Computed values

When the (100) anti-Ruddlesden–Popper Ca4As2O surface (4.5 Å film) is calculated with DFT (PBEsol), the electron affinity χ is 2.15 eV.
When a sheet of Bi2SeTe2 in R3m (2 layers) is calculated with DFT-LDA (remark: doubtful), the electron affinity χ is 5.45 eV.
We ran DFT (PBE) on the (11-20) GeSiCSn surface in No. 160 (3.8 Å film) and found that its electron affinity χ is 4.02 eV.
When the (11-20) surface of InGa3AlP5 in R3m (3.9 Å film) is calculated with DFT (PBEsol), the electron affinity χ is 3.80 eV.